Simulation summary

1. surface-chlorinated monoclinic HfO2(-111) (Cl coverage: 9.2 atoms/nm²), reaction Hf* + 4 Cl* + PEt3(g) → Hf vacancy + HfCl4(PEt3)(g) at a top Hf atom (originally bonded to 4 O and 3 Cl), 1.31 nm² cell: rev-vdW-DF2//r2SCAN+rVV10 (remark: not checked against measurements; includes the strain of a crowded layer; may include a rearrangement of the surface) net reaction energy per atom removed -0.21 eV
2. β-ZrF4(100) slab, reaction Zr* + 4 F* + 2 HCOOH(g) → Zr vacancy + ZrF2(HCOO)2(g) + 2 HF(g) at a top Zr atom (originally bonded to 6 F), 1.54 nm² cell: RPBE//r2SCAN+rVV10 (remark: r2SCAN+rVV10 missed its lab check on which materials etch) net reaction energy per atom removed 1.53 eV
3. bulk AlF3 (R-3c), etch reaction AlF3(s) + 2 CO(g) → AlF3(CO)2(g): r2SCAN+rVV10 net reaction energy per atom removed 2.26 eV
4. MnCl2(10-14), reaction Mn* + 2 Cl* + TMEDA(g) → Mn vacancy + MnCl2(TMEDA)(g) (TMEDA = tetramethylethylenediamine) at a top Mn atom (originally bonded to 5 Cl), 1.58 nm² cell: rev-vdW-DF2//r2SCAN+rVV10 (remark: not checked against measurements) net reaction energy per atom removed 0.45 eV
5. β-ZrF4(-111) slab, reaction Zr* + 4 F* + SiCl4(g) → Zr vacancy + ZrF3Cl(g) + SiFCl3(g) at a top Zr atom (originally bonded to 6 F), 1.80 nm² cell: r2SCAN+rVV10 (remark: this method missed its lab check on which materials etch) net reaction energy per atom removed 2.40 eV
6. crystalline CdF2 (Fm-3m), etch reaction CdF2(s) + 2 CH4(g) → Cd(CH3)2(g) + 2 HF(g): HSE06-D3(BJ)//r2SCAN+rVV10 (remark: only r2SCAN+rVV10 has a lab check's verdict) net reaction energy per atom removed 4.19 eV
7. InF3(01-12), reaction In* + 3 F* + TMEDA(g) → In vacancy + InF3(TMEDA)(g) (TMEDA = tetramethylethylenediamine) at a top In atom (originally bonded to 6 F), 1.17 nm² cell: rev-vdW-DF2//r2SCAN+rVV10 (remark: not checked against measurements) net reaction energy per atom removed 2.08 eV
8. crystalline In2O3 (Ia-3), etch reaction 1/2 In2O3(s) + 3 CF3COOH(g) → In(CF3COO)3(g) + 1.5 H2O(g): ωB97M-V//r2SCAN+rVV10 (remark: only r2SCAN+rVV10 has a lab check's verdict) net reaction energy per atom removed 0.49 eV
9. clean w-ZnO(10-10), reaction Zn* + 2 HCOOH(g) → Zn vacancy holding 2 H + Zn(HCOO)2(g) at a top Zn atom (originally bonded to 3 O), 1.34 nm² cell: RPBE//r2SCAN+rVV10 (remark: r2SCAN+rVV10 missed its lab check on which materials etch) net reaction energy per atom removed -0.56 eV
10. crystalline GaF3 (R-3c), etch reaction GaF3(s) + Hhfac(g) → GaF2(hfac)(g) + HF(g): RPBE//r2SCAN+rVV10 (remark: only r2SCAN+rVV10 has a lab check's verdict) net reaction energy per atom removed 0.64 eV
11. surface-fluorinated α-Al2O3(0001), 10.2 F nm⁻², reaction Al* + 3 F* + HCOOH(g) → Al vacancy + AlF2(HCOO)(g) + HF(g) at a top Al atom (originally bonded to 3 F and 3 O), in a rebuilt form of the surface, 1.37 nm² cell: RPBE//r2SCAN+rVV10 (remark: r2SCAN+rVV10 missed its lab check on which materials etch; the starting site has a lower form; the surface has many rebuilt forms, and lower ones may exist) net reaction energy per atom removed 2.67 eV
12. ZrO2(-111) (monoclinic, fluorinated surface, 18.0 F/nm²), reaction Zr* + 4 F* + 2 Zn(C2H5)2(g) → Zr vacancy + ZrF2(C2H5)2(g) + 2 ZnF(C2H5)(g) at a top Zr atom (originally bonded to already come out onto the surface, 6.4 Å from its site, and has 6 F), in a rebuilt form of the surface, 1.33 nm² cell: ωB97M-V//r2SCAN+rVV10 (remark: r2SCAN+rVV10 missed its lab check on which materials etch; the surface has many rebuilt forms, and lower ones may exist; the surface is metastable, as it has a lower form) net reaction energy per atom removed 4.94 eV
13. bulk NiCl2 (R-3m), etch reaction NiCl2(s) + NH3(g) → NiCl(NH2)(g) + HCl(g): HSE06-D3(BJ)//r2SCAN+rVV10 (remark: only r2SCAN+rVV10 has a lab check's verdict) net reaction energy per atom removed 3.54 eV
14. crystalline SnF4 (I4/mmm), etch reaction SnF4(s) + 2 Hacac(g) → SnF2(acac)2(g) + 2 HF(g): RPBE//r2SCAN+rVV10 (remark: only r2SCAN+rVV10 has a lab check's verdict) net reaction energy per atom removed 0.04 eV
15. crystalline LaF3 (P-3c1), etch reaction LaF3(s) + HBr(g) → LaF2Br(g) + HF(g): rev-vdW-DF2//r2SCAN+rVV10 (remark: only r2SCAN+rVV10 has a lab check's verdict) net reaction energy per atom removed 3.94 eV
16. HfF4(100), reaction Hf* + 4 F* + HCOOH(g) → Hf vacancy + HfF3(HCOO)(g) + HF(g) at a top Hf atom (originally bonded to 6 F), 1.52 nm² cell: r2SCAN+rVV10 (remark: this method missed its lab check on which materials etch) net reaction energy per atom removed 3.83 eV